DFT results

Q: What does RPBE//rev-vdW-DF2 give for the tungsten (110) surface with adsorbed (CH3)3CN (1.78 nm² surface supercell) (remark: not checked against measurements)?
A: The mean formation energy per adsorbate (0.6 per nm², against CH4(g), NH3(g) and H2(g)) is 2.43 eV, the mean formation energy per adsorbate (1.1 per nm², against CH4(g), NH3(g) and H2(g)) is 2.41 eV, the mean formation energy per adsorbate (1.7 per nm², against CH4(g), NH3(g) and H2(g)) is 2.44 eV, the mean formation energy per adsorbate (2.2 per nm², against CH4(g), NH3(g) and H2(g)) is 2.45 eV, the mean formation energy per adsorbate (2.8 per nm², against CH4(g), NH3(g) and H2(g)) is 2.70 eV and the mean formation energy per adsorbate (3.4 per nm², against CH4(g), NH3(g) and H2(g)) is 3.04 eV.

Q: What does LDA give for wurtzite-type GaN with calcium substituted on 25% and silicon on 25% of the cation sites (zero stress, single Ga24Ca12Si12N48 SQS, monodomain state) (remark: not checked against measurements)?
A: The elastic constant C11 is 237 GPa, the elastic constant C12 is 122 GPa, the elastic constant C13 is 111 GPa, the elastic constant C33 is 257 GPa and the elastic constant C44 is 74 GPa.

Q: What does LAK on r2SCAN geometries give for a Zn atom (bonded to 5 O; to 4 O without the defect; 3.49 Å from the defect) at an O vacancy holding one H (charge -1; as H on metal; the missing O was bonded to 1 In and 2 Ga; nearest metals Ga at 1.7 Å, Ga at 1.8 Å, In at 2.5 Å, Ga at 3.4 Å and Zn at 3.4 Å) in InGaZnO4 (amorphous, quench rate = 270 K/ps) (remark: such values missed their lab check; a learned potential made the glass; metals trap two of the electrons, and in HSE06 such forms are almost never as stable as charge +1; includes a lasting rearrangement of the glass)?
A: The quadrupole coupling C_Q of ⁶⁷Zn is 20.4 MHz.

Q: What does r2SCAN+rVV10 give for the reaction Cl* + H* → HCl(g) (recombinative desorption) at neighbouring atoms of two dimers in one row (Si-Cl and C-H) on otherwise H-covered Si(001)-2×1 (2.36 nm² cell) (remark: not checked against measurements; other bonds change too; the surface rearranged as it relaxed)?
A: The reaction energy (to the separated products) is 3.59 eV, the reaction energy (to the adsorbed products, before desorption) is 3.33 eV and the desorption energy of the gaseous product is 0.26 eV.

Task: estimate the RPBE//rev-vdW-DF2 result for the reaction Ir(MeCp)(cod)* → Ir(cyclo[CCH2CH2CHCHCH2CH2CH])(MeCp)* + H* on Ir(111) (cod: 1,5-cyclooctadiene) (remark: this method puts whole depositions too far uphill).
Answer: reaction energy (each species adsorbed separately) -1.18 eV

Q: What does HISS give for the Hf–vacancy complex (HfSi–VO) in α-quartz SiO2 (total magnetization (μB): 0 for q = +2, 1 for q = +1, metastable minimum for q = +1) (remark: it has rearranged away from the named sites; one charge is never the lowest (negative U); an unsure charge correction; such values missed their lab check)?
A: The vertical emission energy if radiative (electron capture at charge +2) is 1.32 eV, the vertical photoionization energy (electron release from charge +1) is 5.10 eV, the vertical emission energy if radiative (hole capture at charge +1) is 3.87 eV and the vertical photoionization energy (hole release from charge +2) is 7.66 eV.

Q: What does HISS give for an N vacancy close to the SiO2/GaN interface for the two polar orientations of GaN (1.3 Å into the GaN from interface 1, the Ga face, (0001), of GaN against SiO2, total charge +2, reaction: H in the N vacancy → the vacancy + H on a nearby anion) (remark: one path at one site in one model; not checked against measurements)?
A: The forward barrier is 1.48 eV, the reverse barrier is 1.89 eV and the reaction energy (final less initial state) is -0.41 eV.

Q: What does HSE06 on r2SCAN geometries give for an O atom (bonded to 2 In and 2 Zn; 2.63 Å from the defect) at an O vacancy (charge +2; the missing O was bonded to 4 In; nearest metals In at 2.2 Å, In at 2.5 Å, In at 2.6 Å, In at 2.6 Å and Zn at 2.9 Å) in amorphous In-Zn oxide (In:Zn = 1:3) (remark: such values missed their lab check; a learned potential made the glass)?
A: The quadrupole coupling C_Q of ¹⁷O is 4.15 MHz.

Task: estimate the r2SCAN result for an O atom (bonded to 3 In and 1 Ga; to 4 In without the defect; 1.76 Å from the defect) at an O vacancy (charge +2; the missing O was bonded to 3 In and 1 Ga; nearest metals Ga at 1.9 Å, In at 2.3 Å, In at 2.5 Å, In at 2.5 Å and In at 3.4 Å) in amorphous In-Ga oxide (In:Ga = 3:1) (remark: such values missed their lab check; a learned potential made the glass; includes a lasting rearrangement of the glass).
Answer: quadrupole coupling C_Q of ¹⁷O 1.53 MHz and field-gradient asymmetry η 0.56

Q: What does PBEsol + Boltzmann transport with a constant relaxation time give for fluorite-type PtAl2 (space group #225) (r²SCAN geometry) (remark: the same calculation in r2SCAN missed its lab check on Hall coefficients for a constant mean free path)?
A: The ordinary weak-field Hall coefficient at 295 K (negative if electron-like) is 1.05 ×10⁻¹⁰ m³/C.

Q: What does LAK + Boltzmann transport with a constant mean free path give for hexagonal K2Ni12As7 (space group #174) (r²SCAN geometry) (remark: not checked against measurements)?
A: The transverse orbital magnetoresistance Δρ/ρ (averaged over three axes, with field times mean free path at 100 T nm) is 2.6 %, the transverse orbital magnetoresistance Δρ/ρ (averaged over three axes, with field times mean free path at 1000 T nm) is 78 %, the longitudinal orbital magnetoresistance Δρ/ρ (averaged over three axes, with field times mean free path at 100 T nm) is 1.3 % and the longitudinal orbital magnetoresistance Δρ/ρ (averaged over three axes, with field times mean free path at 1000 T nm) is 27 %.

Q: What does RPBE give for the Ni vacancy on Al/Ni-terminated D513 Ni2Al3(01-11) (most stable bulk-truncated termination) (remark: not checked against measurements; this ideal face wouldn't be stable in equilibrium)?
A: The effective formation energy (against the bulk, stoichiometric crystal at 300 °C) is 0.17 eV.

Task: estimate the rev-vdW-DF2 result for CH3NH adsorbed on Si-terminated HfSi(210) (axes b < c < a).
Answer: net Bader charge on the adsorbate -0.73 e, work function change on adsorption (one adsorbate per 1.07 nm²) -0.52 eV and highest harmonic wavenumber of the adsorbate 3329 cm-1

Q: What does ωB97M-V/SMD//B3LYP-D4 give for the aqueous cleavage of the Si-N bond of Si(NHSiH3)3-NH2 (a cluster model of silicon nitride) by water (helped by ethylenediamine) (3 further explicit waters, etchant at 1 mol/L, associative path) (remark: this method missed its lab check)?
A: The electronic energy of the product complex relative to the separated reactants is -91.9 kJ/mol.

Q: What does rev-vdW-DF2 on r2SCAN+rVV10 geometries give for one Ru atom on free-standing monolayer 1H-MoS2 with a 21.8° tilt boundary of pentagons and heptagons, with S-S bonds (remark: the same calculation in r2SCAN+rVV10 missed its lab check)?
A: The binding energy (at its deepest site, against the free atom, positive if bound) is 7.20 eV, the energy relative to the free atom (at the transition state for passing through) is -5.80 eV, the energy relative to an adatom on the pristine sheet (at its deepest site) is -4.01 eV and the energy relative to an adatom on the pristine sheet (at the transition state for passing through) is -2.61 eV.

Q: What does HISS give for V_Si near the HfO2/Si(001) interface (HfO2/Si(001) interface 1 at the upper face of the Si, 1.7 Å deep in Si, site with Si coordination number 4) (remark: one site in one model; one charge is only metastable; includes a wider rearrangement of the stack; not converged with the cell's size; the same calculation in HSE06 missed its lab check)?
A: The transition level above valence band of Si (+1/0) is 1.81 eV.

Q: What does rev-vdW-DF2 give for In in place of one Si atom in the top plane of the Ru/Si-terminated CsCl-type RuSi(110) surface?
A: The height of In above the clean surface's top atoms is 0.74 Å, the displacement of In from the lattice site is 0.74 Å, the distance from In to the nearest Ru is 2.78 Å, the distance from In to the nearest Si is 2.98 Å, the Bader charge of In is 0.42 e and the largest displacement of a host atom is 0.10 Å.

Task: estimate the optB88-vdW//rev-vdW-DF2 result for the reaction CH3CHCH2* → CH3CHCH* + H* on Si-terminated tetragonal WSi2(112) (remark: the same calculation in rev-vdW-DF2 missed its lab check).
Answer: activation barrier from the adsorbed reactant 1.16 eV and energy of the transition state relative to the gas-phase reactant -0.16 eV

Task: estimate the HSE06 on r2SCAN geometries result for an O atom (bonded to 2 Ga and 1 Zn; 3.03 Å from the defect) at an O vacancy (charge 0; the missing O was bonded to 2 Ga and 1 Zn; nearest metals Ga at 1.3 Å, Ga at 1.7 Å, Zn at 2.3 Å, Ga at 3.1 Å and Zn at 3.1 Å) in amorphous In-Ga-Zn oxide (In:Ga:Zn = 1:3:6) (remark: such values missed their lab check; a learned potential made the glass).
Answer: quadrupole coupling C_Q of ¹⁷O 5.58 MHz

Q: What does DD-r2SCAN give for interstitial Ta in wurtzite GaN (space group P63mc) (in its lowest form at each charge) (remark: the same atoms are lower as another defect; not checked against measurements)?
A: The lowest principal value of the elastic dipole (positive if it expands the crystal) (charge +3, Fermi level at the valence band top) is 20.6 eV, the middle principal value of the elastic dipole (positive if it expands the crystal) (charge +3, Fermi level at the valence band top) is 33.3 eV and the highest principal value of the elastic dipole (positive if it expands the crystal) (charge +3, Fermi level at the valence band top) is 33.6 eV.

Task: estimate the r2SCAN-D4//ωB97X-D3(BJ) result for the gas-phase dissociative electron attachment e⁻ + SnMe3(tBu) → SnMe2(tBu)⁻ + CH3 (remark: not checked against measurements).
Answer: thermochemical threshold energy at 0 K 1.05 eV

Q: What does ωB97M(2)//PBE0-D3(BJ) give for the gas-phase reaction Al(CH2CHCH2)(N(CH3)2)2 → Al(N(CH3)2) + CH3N(CH3)CH2CHCH2 (remark: not checked against measurements)?
A: The reaction enthalpy at 298 K is 204.4 kJ/mol.

Task: estimate the r2SCAN-D4/SMD//B3LYP-D4 with 12 explicit outer waters result for the aqueous half-reaction [Ti(OH)(H2O)5]³⁺ + H⁺ + e⁻ ⇌ [Ti(H2O)6]³⁺ (remark: the method's mean absolute error on like measurements is 0.30 V).
Answer: standard reduction potential vs SHE -0.25 V

Q: What does harmonic free energies on RPBE//rev-vdW-DF2 give for the Cl adatom layer on the Si/Ti-terminated TiSi2(131) slab (Strukturbericht C54, bulk lattice parameters a < b < c) (1.11 nm² surface supercell) (remark: not checked against measurements; rough, and ignores reactions; a lower bound, as no denser layer was counted)?
A: The equilibrium coverage (300 °C, under 10 Pa of Cl2) is 7.2 per nm² and the equilibrium coverage (400 °C, under 10 Pa of Cl2) is 6.3 per nm².